Simulation summary

At the HSE06 level, AlAs<sub>2</sub>Na<sub>3</sub> [Ibam] shows a computed least direct gap of 1.75 eV.

At the r2SCAN level, YCo2Si2 [I4/mmm] shows a phonon-limited resistivity at 300 K along the best direction of 7.91 μΩ cm, a ratio of the highest to the lowest resistivity by direction of 2.09, a phonon-limited resistivity at 77 K by Ziman's formula in r2SCAN of 1.20 μΩ cm, a rise of the phonon-limited resistivity with temperature at 300 K in r2SCAN of 0.404 % per K, a Drude lifetime of the electrons at 300 K in r2SCAN of 24.1 fs and a plasma energy in r2SCAN of 4.09 eV.